1. 10-µm-thick 3C-BN drift layer with a doping concentration of 1 × 10¹⁶ cm⁻³: Quantum ESPRESSO (PBE) electrical breakdown voltage 2940 V, field required for an electron-initiated impact ionization coefficient of 10⁴/cm 7.22 MV/cm, e⁻ drift velocity at breakdown 1.57 10⁷ cm/s, hole impact ionization threshold energy 6.37 eV